Calculations on rhombohedral stannous telluride with r2SCAN+rVV10 yield a barycentre of the filled part of the Te 5p band referenced to the valence band edge Ev of -3.28 eV.
Calculations on BaGaSb in P3m1 with r2SCAN+rVV10 yield a barycentre of the filled part of the Sb 5s band referenced to the valence band edge Ev of -9.43 eV, a Sb 5p orbital occupancy per atom of 3.9 and a barycentre of the filled part of the Sb 5p band referenced to the valence band edge Ev of -2.67 eV.
Calculations on Ba3Sn2S7 in #14 with r2SCAN+rVV10 yield a barycentre of the filled part of the S 3p band referenced to the valence band edge Ev of -1.53 eV.
With r2SCAN+rVV10, we obtain for cesium tetrabromogallate in #62 a barycentre of the filled part of the Br 4p band referenced to the valence band edge Ev of -1.09 eV.
With r2SCAN+rVV10, we obtain for KTlSn2Br6 in R3 a barycentre of the filled part of the Sn 5s band referenced to the valence band edge Ev of -5.03 eV, a Sn 5p orbital occupancy per atom of 1.5, a Br 4p orbital occupancy per atom of 5.4 and a barycentre of the filled part of the Br 4p band referenced to the valence band edge Ev of -2.19 eV.
With r2SCAN+rVV10, we obtain for HgAlSeBr in #156 a barycentre of the filled part of the Br 4p band referenced to the valence band edge Ev of -2.68 eV.
Calculations on Rb5TlS4 in Pmmn with r2SCAN+rVV10 yield a barycentre of the filled part of the S 3p band referenced to the valence band edge Ev of -0.51 eV.
Calculations on Na3BiSc2Te6 in C2/m with r2SCAN+rVV10 yield a barycentre of the filled part of the Te 5s band referenced to the valence band edge Ev of -10.29 eV, a Te 5p orbital occupancy per atom of 4.8 and a barycentre of the filled part of the Te 5p band referenced to the valence band edge Ev of -1.82 eV.